Computed values

compound, case, functional, remark, result
reaction Si2Cl6* → 2 SiCl3* on Si-terminated CoSi2(111) precovered with 3.4 acac per nm², "1.49 nm² cell, acac: acetylacetonate", rev-vdW-DF2, "this method missed its lab check on clean surfaces' barriers; the surface itself rearranges; the layer rearranges into a lower form than its reference; the layer has a lower arrangement that the search missed; counts from the reactant's rearranged layer; the top may be too high, as its layer is in a higher form than the reactant's; the barrier may be too low, as DFT didn't follow the whole path", activation barrier from the adsorbed reactant 1.48 eV
the reaction CFO* → CO* + F* on Rh(100), -, RPBE//rev-vdW-DF2, the saddle is mainly another motion than the bond's breaking, activation barrier from the adsorbed reactant 0.21 eV
"adsorbed Ru(CO)5 splitting into adsorbed Ru(CO)4 and adsorbed CO on the Al-terminated (100) facet of RuAl, precovered with 6.2 CH3 nm⁻²", 1.61 nm² cell, optB88-vdW//rev-vdW-DF2, the same calculation in rev-vdW-DF2 missed its lab check on clean surfaces' barriers, "activation barrier from the adsorbed reactant 1.04 eV; energy of the transition state relative to the gas-phase reactant 0.20 eV; energy of the transition state less that on the clean surface, both relative to the gas 2.23 eV"
Ti(CH3)Cl3* dissociation to Ti(CH3)Cl2* and Cl* on C54-phase TiSi2(131) with mixed Si/Ti termination (indexed with a < b < c), -, r2SCAN+rVV10//rev-vdW-DF2, "the same calculation in rev-vdW-DF2 missed its lab check; the barrier may be too low, as DFT didn't follow the whole path; it probably has a faster way to split", activation barrier from the adsorbed reactant 0.13 eV; energy of the transition state relative to the gas-phase reactant -3.11 eV
reaction SiCl4* → SiCl3* + Cl* on Ni-terminated δ-Ni2Si(100) (axes b < a < c) precovered with 7.6 O per nm², 1.05 nm² cell, RPBE//rev-vdW-DF2, "the surface itself rearranges; the layer rearranges into a lower form than its reference; the layer has a lower arrangement that the search missed; counts from the reactant's rearranged layer; may include a further rebuilding of the surface; the reactant is unbound in this method, so this means little", activation barrier from the adsorbed reactant 0.84 eV
the reaction Al(C2H5)Cl* → Al(C2H5)* + Cl* on Al-terminated NiAl(100), -, RPBE//rev-vdW-DF2, -, activation barrier from the adsorbed reactant 0.08 eV
the reaction CH3CH2CH2CH2* → CH3CH2CHCH2* + H* on Ir(100), -, optB88-vdW//rev-vdW-DF2, the same calculation in rev-vdW-DF2 missed its lab check, activation barrier from the adsorbed reactant 0.32 eV
reaction Ru(dmbd)(CO)3* → Ru(CO)3* + dmbd* on Ru(0001) precovered with 10.1 H per nm², "1.59 nm² cell, dmbd: 2,3-dimethylbutadiene", r2SCAN+rVV10//rev-vdW-DF2, "the same calculation in rev-vdW-DF2 missed its lab check on clean surfaces' barriers; a ligand is bound by another atom than usual; the search may have missed a lower arrangement of the layer; a lower path may have been missed; only an estimate, as no saddle converged", activation barrier from the adsorbed reactant 1.03 eV
reaction [CH3][N]1[SiH]2[N]([CH3])[C]12[CH3]* → [CH3][N]1[Si]2[N]([CH3])[C]12[CH3]* + H* on Ni/Si-terminated NiSi(010) (axes b < a < c), -, optB88-vdW//rev-vdW-DF2, the same calculation in rev-vdW-DF2 missed its lab check; a pose with a barely broken bond is lower; it probably has a faster way to split, activation barrier from the adsorbed reactant 0.62 eV
the reaction CH3CH2CH2CH* → CH3CH2CH2C* + H* on Al-terminated Ni2Al3(10-11), -, r2SCAN+rVV10//rev-vdW-DF2, the same calculation in rev-vdW-DF2 missed its lab check, activation barrier from the adsorbed reactant 1.27 eV
the reaction CH3CH2I* → C2H5* + I* on Mo(110) precovered with 5.3 Br per nm², 1.12 nm² cell, RPBE//rev-vdW-DF2, "the layer rearranges into a higher form than its reference, and a lower one may exist; the reactant is unbound in this method, so this means little", activation barrier from the adsorbed reactant 0.61 eV
reaction AlH(N(CH3)3)* → AlH* + N(CH3)3* on Al/Cu-terminated θ-CuAl2(101), -, RPBE//rev-vdW-DF2, -, activation barrier from the adsorbed reactant 0.69 eV
reaction Hf(N(CH3)2)Cp(NH)* → HfCp(NH)* + N(CH3)2* on Hf/N-terminated HfN(100), -, RPBE//rev-vdW-DF2, -, activation barrier from the adsorbed reactant 1.34 eV
reaction Cu(CH3CH(CH2)CH3)* → Cu(CH3C(CH2)CH3)* + H* on Al/Cu-terminated η2-CuAl(001) (axes b < c < a), -, r2SCAN+rVV10//rev-vdW-DF2, "the same calculation in rev-vdW-DF2 missed its lab check; the barrier may be too low, as DFT didn't follow the whole path", activation barrier from the adsorbed reactant 0.75 eV
"adsorbed SiH3N(CH3)2 splitting into adsorbed N(CH3)2 and adsorbed SiH3 on the Si-terminated (10-12) facet of NbSi2, precovered with 3.9 CH3O nm⁻²", 1.53 nm² cell, RPBE//rev-vdW-DF2, "an adsorbed state may be short-lived; only an estimate, as no saddle converged; further bonds break past the saddle", activation barrier from the adsorbed reactant 0.32 eV
Si3H8* → SiH3SiHSiH3* + H* reaction on tmm-precovered (2.1 tmm/nm²) RuSi(110) of CsCl type with Ru/Si termination, "0.97 nm² cell, tmm: trimethylenemethane", optB88-vdW//rev-vdW-DF2, "the same calculation in rev-vdW-DF2 missed its lab check on clean surfaces' barriers; an adsorbate has partly split; it may split as it lands; the barrier may be far too high, as the path may not begin at the reactant's lowest pose", activation barrier from the adsorbed reactant 1.17 eV
reaction Al(CH3CH(CH2)CH3)2(MeCp)* → Al(CH3CH(CH2)CH3)2* + (MeCp)* on Al-terminated D023-ZrAl3(110), -, RPBE//rev-vdW-DF2, "the reactant is unbound in this method, so this means little; the top lies below the separated reactants or products", activation barrier from the adsorbed reactant -0.14 eV
"Al(C2H5)3* dissociation to Al(C2H5)2* and C2H5* on Al-precovered, Al-terminated Al3Ta(110) (17.2 added atoms/nm²)", 1.4 nm² cell, RPBE//rev-vdW-DF2, "the surface itself rearranges; the reactant is unbound in this method, so this means little", activation barrier from the adsorbed reactant 0.22 eV
reaction CH4* → CH3* + H* on Al-terminated γ-TiAl(110) precovered with 10.2 CH3 per nm², 1.37 nm² cell, r2SCAN+rVV10//rev-vdW-DF2, the same calculation in rev-vdW-DF2 missed its lab check on clean surfaces' barriers; the surface itself rearranges; the layer rearranges into a lower form than its reference; the layer has a lower arrangement that the search missed; counts from the reactant's rearranged layer; may include a further rebuilding of the surface; the slab's lower magnetic state isn't used, activation barrier from the adsorbed reactant 2.19 eV
"C2H2* → 2 CH* over Si-precovered, Si-terminated Mo3Si(110) at an extra Si density of 17.7 nm⁻²", 1.35 nm² cell, RPBE//rev-vdW-DF2, "the surface itself rearranges; the search may have missed a lower arrangement of the layer; the barrier may be too low, as DFT didn't follow the whole path", "activation barrier from the adsorbed reactant 1.62 eV; energy of the transition state relative to the gas-phase reactant -0.27 eV; energy of the transition state less that on the clean surface, both relative to the gas 0.34 eV"
"decomposition CH2OH* → CH2* + OH* on MoSi2(110) (tetragonal, Mo/Si-terminated)", -, RPBE//rev-vdW-DF2, -, activation barrier from the adsorbed reactant 0.47 eV